DFT results

Within r2SCAN meta-GGA, Br1 Li1 O6 Sr2 (space group #225) is found to have a formation energy of -1.61 eV/atom.
Zr9C (space group R3m) was studied in r2SCAN meta-GGA, where its density equals 6.35 g/cm³, its energy above competing phases equals 23 meV/atom, its cohesive energy equals 6.08 eV/atom and its states at Fermi level equals 0.63 per eV per atom.
Ag2 O2 Sr1 (space group #141) was studied in r2SCAN meta-GGA, where its magnetic moment equals 0.00 μB/atom.
GeSiSe4 (space group P21/c) was studied in r2SCAN+rVV10, where its formation energy equals -0.40 eV/atom.
Experimentally, BeSe (F-43m) has a cohesive energy of 725 kJ/mol (heats of formation). Experimentally, BeSe (sphalerite, F-43m) has a density of 4.315 g/cm³. Within r2SCAN meta-GGA, wurtzite BeSe (space group P63mc) is found to have a density of 4.24 g/cm³, an energy above competing phases of 7 meV/atom and a cohesive energy of 4.09 eV/atom.
Hf1 Mn1 O3 (space group #185) was studied in r2SCAN+U, where its shear modulus equals 62 GPa and its Young's modulus equals 166 GPa.
As4 Ge2 Mg1 Zn1 (space group #82) was studied in r2SCAN+rVV10, where its formation energy equals -0.27 eV/atom.
Within r2SCAN meta-GGA, In2 Ir1 O6 (space group #136) is found to have a formation energy of -1.28 eV/atom.